DFT results

| Formula | Case | Theory | Remark | ΔE_diss(0 K) [eV] |
|---|---|---|---|---|
| Cl atom loss from gas-phase SiCl2Br2⁻ to give SiClBr2⁻ | - | ωB97M-V//ωB97X-D3(BJ) | not checked against measurements | 2.53 |
| the gas-phase dissociation ZnH(OiPr)⁺ → Zn(OiPr) + H⁺ | - | ωB97M-V//ωB97X-D3(BJ) | not checked against measurements | 7.92 |
| gas-phase dissociation P(SiH3)⁺ (rearranged) → P + SiH3⁺ | - | ωB97M-V//ωB97X-D3(BJ) | not checked against measurements | 2.80 |
| reaction ZrCl4(AsH3)⁺(g) → ZrCl4⁺(g) + AsH3(g) | - | ωB97M-V//ωB97X-D3(BJ) | not checked against measurements | 2.03 |
| gas-phase elimination of an atomic fluorine anion from PbF2⁻ to leave PbF | - | ωB97M-V//ωB97X-D3(BJ) | not checked against measurements | 2.35 |
| the gas-phase dissociation WF4⁻ → WF3⁻ + F | - | ωB97M-V//ωB97X-D3(BJ) | not checked against measurements | 6.29 |
| dissociation of Ge(SiH3)3⁺ into Ge(SiH3)2 and SiH3⁺ in the gas phase | - | ωB97M-V//ωB97X-D3(BJ) | not checked against measurements | 3.26 |
| the gas-phase dissociation GaMe3(CO)⁺ → GaMe2(CO) + CH3⁺ | - | ωB97M-V//ωB97X-D3(BJ) | not checked against measurements | 4.43 |
| the gas-phase dissociation TiCl3(OSiH3)⁺ → TiCl2(OSiH3) + Cl⁺ | - | ωB97M-V//ωB97X-D3(BJ) | not checked against measurements; the ion is at best metastable | 5.92 |
| gas-phase dissociation LaCl2(NHMe)⁺ → LaCl(NHMe) + Cl⁺ | - | ωB97M-V//ωB97X-D3(BJ) | not checked against measurements | 10.49 |
| the gas-phase dissociation W(CO)4(OH2)⁺ → W(CO)4 + H2O⁺ | - | ωB97M-V//ωB97X-D3(BJ) | not checked against measurements; far from the other functionals | 6.50 |
| H atom loss from gas-phase PH2⁻ to give PH⁻ | - | ωB97M-V//ωB97X-D3(BJ) | not checked against measurements | 3.51 |
| gas-phase dissociation GaHEt2⁺ → GaEt2 + H⁺ | - | ωB97M-V//ωB97X-D3(BJ) | not checked against measurements | 8.55 |
| gas-phase dissociation HfCpMe⁻ → HfMe⁻ + Cp | - | ωB97M-V//ωB97X-D3(BJ) | not checked against measurements | 4.73 |
| formation of the F⁺ fragment ion from gaseous SnF2Cl⁺ by neutral loss of SnFCl | - | ωB97M-V//ωB97X-D3(BJ) | not checked against measurements | 10.65 |
| gas-phase dissociation StBu⁺ (rearranged) → tBu⁺ + S | parent molecule: tert-butanethiyl radical | ωB97M-V//ωB97X-D3(BJ) | not checked against measurements | 3.29 |
| gas-phase dissociation Mo(O)EtCl⁻ (rearranged) → MoOCl + C2H5⁻ | - | ωB97M-V//ωB97X-D3(BJ) | not checked against measurements | 5.34 |
| gas-phase dissociation InMe2(SiMe3)⁺ → InMe2⁺ + SiMe3 | - | ωB97M-V//ωB97X-D3(BJ) | not checked against measurements | 1.26 |
| the gas-phase dissociation MoH2F3⁻ → MoHF3 + H⁻ | - | ωB97M-V//ωB97X-D3(BJ) | not checked against measurements | 3.18 |
| gas-phase dissociation SnMe(OH)⁺ → SnMe⁺ + OH | - | ωB97M-V//ωB97X-D3(BJ) | not checked against measurements | 2.41 |
| gas-phase dissociation InMe3(NCMe)⁻ → InMe3⁻ + MeCN | NCMe: acetonitrile | ωB97M-V//ωB97X-D3(BJ) | not checked against measurements | 0.36 |
| gas-phase dissociation AlMe2(NHMe)⁻ → AlMe(NHMe) + CH3⁻ | - | ωB97M-V//ωB97X-D3(BJ) | not checked against measurements; the ion is at best metastable | 3.23 |
| formation of the Br⁺ fragment ion from gaseous SiHClBr2⁺ by neutral loss of SiHClBr | - | ωB97M-V//ωB97X-D3(BJ) | not checked against measurements | 5.24 |
| gas-phase dissociation ZnCl2(py)⁻ → ZnCl2⁻ + pyridine | py: pyridine | ωB97M-V//ωB97X-D3(BJ) | not checked against measurements | 1.05 |